Within DFT-LDA, SnGe2S4Te2 (Cm, no. 8) (remark: doubtful: it includes the strain energy of another functional's geometry) is found to have an E_form of -0.22 eV atom⁻¹.